Simulation summary

Calculations on BGa₂Ir₆ (Fm3̄m) with r²SCAN+rVV10 yield a bulk modulus B0 of 295 GPa.

Calculations on BiPbRh₃S₂ (R3̄m) with DFT-r2SCAN yield a bulk modulus B0 of 103 GPa.

With DFT-r2SCAN, we obtain for AsNaSi₃ (R3m) a bulk modulus B0 of 50 GPa.

With DFT-r2SCAN, we obtain for orthorhombic Lu₂O₁₂W₃ a bulk modulus B0 of 35 GPa.